First-principles data

clean Rh(111), surface Rh atom (bonded to 9 Rh, and to C of the adsorbate; level with the adsorbate-free surface's top heavy atom; one of 3 alike) beside the adsorbed product of the step InMe3 → InMe2* + Me*, surface concentration Γ = 1.01 nm⁻² | PBEsol ΔSCF on r2SCAN+rVV10 geometries (remark: its lab check passed, but had no case like this; the product may have lower forms) | rhodium 3d5/2 electron binding energy below the Fermi level after calibration against a single experimental peak 306.93 eV | XPS chemical shift of Rh 3d5/2 from the substrate component -0.28 eV